crystal, symmetry, system, theory, result
hexagonal CoNi, P6̄m2, -, PET-OMat-S (machine-learned potential), average volume per atom 10.8 Å³/atom
monoclinic Ba₄SbBr₅(010) slab, C2/m, 9.8 Å thick, DFT-r2SCAN, surface energy γ 0.35 J m⁻²
IrSbAs, P21/c, "(001) surface, 8.8 Å film", DFT-r2SCAN, E_vac − E_F 4.78 eV
rhombohedral Sc₄Pt₂Ag, R3̄m, -, SevenNet-0 (machine-learned potential), bulk modulus 92 GPa
FePt2, I41/amd, -, PBEsol+DMFT, highest long-lived on-site d-electron moment in the paramagnetic (PM) phase 2.827 μB; max. d-shell μ_inst 2.988 μB
monoclinic YScTa₂Ir₄P₄, Pm, -, DFT-r2SCAN, average volume per atom 17.9 Å³/atom
hexagonal Mg₃Y₃Au₂Ga(101̄0) slab, P6̄2m, 6.6 Å thick, DFT-PBEsol, density of electronic states g(E) within roughly 0.2 eV on either side of the Fermi level 1.030 states/eV per atom
tetragonal SrPdTe(110) slab, I4₁md, 4.7 Å thick, optB88-vdW, calculated smallest valence-to-conduction band gap at the same k-point 0.456 eV